## α-cristobalite SiO2(101) with 4.9 single silanols per nm², band of the Hf-O stretch of OH bonded to Hf (mixed with the bend of OH bonded to Hf; the 3rd highest in wavenumber of 3 such; 2 modes per cell) at the reacting site before the step Hf-O-H* + GaMe3 → Hf-O-GaMe2* + CH4 (earlier: HfCl4 binds at O-H and loses Cl as HCl, then H2O replaces the grafted group's Cl with OH, releasing HCl (three times)), 1.6 nm² cell
GGA-PBEsol results
remark: such values missed their lab check in r2SCAN+rVV10
harmonic wavenumber (intensity-weighted mean): 532 cm-1